DFT results

LDA run on non-polar orthorhombic (Pbcn) HfO2, clamped to the polar phase's (011) plane at +1% biaxial strain, in its own lowest orientation (remark: not checked against measurements) finished: energy relative to the polar Pca21 film = 179.3 meV per formula unit